Q: What does rev-vdW-DF2 give for Mg diffusion along the coincidence interface of Cu(111) with two sheets of graphene (coincidence lattice of 12:13 surface meshes, azimuthal rotation 16.1°, graphene strained by -1.5% and -1.5%) (remark: the same calculation in r2SCAN missed its lab check; an idealized interface)?
A: The migration energy of the substitutional magnesium–copper vacancy complex along [-101] is 0.60 eV, the migration energy of the substitutional magnesium–copper vacancy complex along [1-21] is 0.60 eV, the E_m(Mg_i) along [-101], interstitial or interstitialcy is 0.22 eV and the E_m(Mg_i) along [1-21], interstitial or interstitialcy is 0.22 eV.